Calculated properties

Formula; Space group; Functional; Result; observed
Sr3MnTa2O9; P-3m1; r2SCAN+U+rVV10; "maximum local magnetic moment 4.14 μ_B; spontaneous magnetization 0.00 T; min(E_non-FM) − EFM -5 meV per magnetic atom"; -
Y2O3; R-3c; r2SCAN; "volumetric mass density 5.15 g/cm^3; cohesive energy of the solid 7.17 eV/atom"; "Y2O3 (Ia-3): cohesive energy 6.92 eV per atom; Y2O3 (bcc, Ia-3): density 5.03 g/cm³"
iron germanium sulfide (Fe2GeS4); P-42m; r2SCAN; magnetic moment per atom 0.00 μB per atom; -
NaTaWO6; Ima2; r2SCAN; "shear modulus of elasticity 59.4 GPa; E-modulus 148 GPa"; -
Na2AuH6; Fm-3m; r2SCAN; formation energy -0.03 eV/atom; -
LiThGe; I4/mmm; r2SCAN; volume per atom 23.4 A^3/atom; -
TiTaN3; Cmcm; a learned potential, which relaxed it where DFT didn't; "MLIP-optimized volume 10.19 A^3/atom; E_form (relaxed and evaluated with an ML potential) -1.106 eV/atom; energy above the convex hull after relaxation with a machine-learned potential alone 184 meV/atom"; -
CrMn3Co2Ge2; P-4m2; r2SCAN; "volumetric mass density 8.13 g/cm^3; decomposition energy (negative if stable) 119 meV/atom; cohesive energy of the solid 3.89 eV/atom; electronic density of states at the Fermi level N(EF) 0.30 per eV per atom"; -